Calculated properties

MnCo2Ga3(1 1 0) slab (P4/mmm), 7.8 Å slab
functional: PET-OMat-S (machine-learned potential)
surface formation energy: 1.39 J m⁻²

Co4NiCu2(11-20) slab (R-3m), 4.9 Å slab
functional: r²SCAN
remark: doubtful: it includes the strain energy of another functional's geometry
surface formation energy: 2.36 J m⁻²

Rb4NiO4 (C2/m), (010) surface, 12.7 Å film
functional: r²SCAN
surface formation energy: 0.62 J m⁻²

CaLaCo4Ge4(1 0 1) slab (P4/mmm), 7.4 Å slab
functional: PBEsol
surface formation energy: 1.59 J m⁻²

NaYTl2Cl6 (R-3), (11-20) surface, 7.5 Å film
functional: PET-OMat-S (machine-learned potential)
surface formation energy: 0.19 J m⁻²

Mg2SiO4(0 0 1) slab (Fddd), 8.1 Å slab
functional: PBEsol
surface formation energy: 1.17 J m⁻²

SrPb2F6 (Immm), (110) surface, 10.1 Å film
functional: PBEsol
surface formation energy: 0.28 J m⁻²

VFeSb (P63/mmc), (11-20) surface, 8.7 Å film
functional: PBEsol
remark: doubtful
surface formation energy: 1.17 J m⁻²

CoSn4 (P4/nbm), (100) surface, 12.4 Å film
functional: LDA
remark: doubtful: it includes the strain energy of another functional's geometry
surface formation energy: 1.02 J m⁻²

KZnP (P63/mmc), (11-20) surface, 8.1 Å film
functional: BEEF-vdW
remark: doubtful: it includes the strain energy of another functional's geometry
surface formation energy: 0.52 J m⁻²

DyNiIn2(0 0 1) slab (Cmcm), 3.7 Å slab
functional: PBEsol
surface formation energy: 1.33 J m⁻²

LuH2O2Cl(0 1 0) slab (P21/m), 3.5 Å slab
functional: r²SCAN+D3(BJ)+SOC
remark: doubtful: it includes the strain energy of another functional's geometry
surface formation energy: 0.50 J m⁻²